Computed values

| Compound | Symmetry | Case | Method | Remark | Result |
|---|---|---|---|---|---|
| YSc₂Al | P4/mmm, no. 123 | neutral Al-on-Sc antisite, 32-site supercell, all Δμ = 0 relative to the elemental phases | MACE-MPA-0 (machine-learned potential) | - | E_form -0.43 eV |
| Ba₃RaF₈ | Pm3̄m, no. 221 | - | HISS | - | me* 0.50 m₀ |
| CaY₂Cu | P4/mmm, no. 123 | (110) surface, t_film = 4.9 Å | HSEsol+SOC | - | WF 2.98 eV |
| SrSn₄ | Cmcm, no. 63 | - | r2SCAN+SOC | - | DOS within ~0.2 eV of EF 0.467 states/eV per atom |
| ZnN₆ | C2, no. 5 | Ge incorporated on the N sublattice (site 6 of 8), substitution level 1/48 | AM05 | - | M_tot per cell 1 μ_B; largest local spin magnetic moment μ_spin 0.270 μ_B |
| Ca2AgIn | - | (100) film, about 10 Å thick ({110} on the underlying cubic axes) | DFT (PBEsol) | - | calculated Eg 0.00 eV |
| Sc₂AgSi₂ | P4/mbm, no. 127 | Zr incorporated on the Sc sublattice, substitution level 1/12 | PET-OMat-S (machine-learned potential) | - | substitutional energy -0.05 eV |
| TiW5AlCu | Pmm2 | - | HSE06 hybrid DFT | - | mean atomic volume 15.1 Å3/atom |
| CoAlGe | P4/nmm | (100) surface, 9.7 Å film | PET-OMat-S (machine-learned potential) | - | surface formation energy 1.30 J/m2 |
| B20 CoSi | - | Ag incorporated on the Si sublattice, Ag doping level: 6.25% | DFT (PBEsol) | doubtful: the moment doesn't fit the electron count, so bands are partly filled on this k-mesh | M_tot per cell 1.627 μ_B; largest local spin magnetic moment μ_spin 0.175 μ_B |
| MgCu₂SiS₂Se₂ | Fmm2, no. 42 | - | r2SCAN+SOC | - | me* 0.23 m₀ |
| Ti5In2Bi | I4/mmm | Cd substituting for In, 1 in 8 | r2SCAN meta-GGA | - | substitutional energy 0.53 eV |
| MnHgTe₂ | R3̄m, no. 166 | (112̄0) surface, t_film = 7.6 Å | BEEF-vdW | - | WF 4.63 eV |
| Ti₄Mo₃ | R3̄m, no. 166 | (0001) surface, t_film = 12.8 Å | r2SCAN meta-GGA | - | calculated Eg 0.00 eV |
| CaNi₃Al₂ | P6/mmm, no. 191 | neutral Al-on-Ni antisite, cell size N_atoms = 36 | BEEF-vdW | - | DOS within ~0.4 eV of EF 0.479 states/eV per atom |
| 2H-MoTe2 | P63/mmc | V substituting for Mo, 1 in 8 | r2SCAN+rVV10 | - | substitutional energy 0.02 eV |
| Ti₅Ga₂Sn | Fmmm, no. 69 | In incorporated on the Sn sublattice, substitution level 1/4 | r2SCAN meta-GGA | - | DOS within ~0.4 eV of EF 1.178 states/eV per atom |
| Ca3YZr2N6 | - | (010) film, about 10 Å thick ({11-20} on the underlying hexagonal axes) | HSE06 hybrid DFT | - | DOS within ~0.2 eV of EF 0.370 states/eV per atom |
| RuCo₂Ni | R3m, no. 160 | (112̄0) surface, t_film = 3.8 Å | PBEsol+DMFT | - | long-time d-shell moment in the paramagnet (maximum over sites) 1.356 μ_B; max. instantaneous d moment 1.797 μ_B; quasi-particle mass in units of the bare band mass 2.825 |
| Ca₃PdCu | P2₁/m, no. 11 | - | GAM | - | DOS within ~0.2 eV of EF 0.556 states/eV per atom |
| Bi₃SbSTe₅ | Cm, no. 8 | neutral Cu in an interstitial position, 30-site supercell, all Δμ = 0 relative to the elemental phases | SevenNet-l3i5+D3(BJ) (machine-learned potential) | - | E_form 0.49 eV |
| Ag₅Cu₂ | I4/mmm, no. 139 | - | PET-MAD-S 1.6 (machine-learned potential) | - | softest optical mode frequency at q = 0 (negative if unstable) 52.87 cm-1 |
| Ca₂Pd₃Si | R3̄m, no. 166 | neutral Ca monovacancy, 24-site supercell, all Δμ = 0 relative to the elemental phases | DFT (PBEsol) | - | E_form 1.59 eV |
| VMnRuZn | F4̄3m, no. 216 | (110) surface, t_film = 4.2 Å | MACE-MPA-0 (machine-learned potential) | - | surface formation energy 1.72 J/m2 |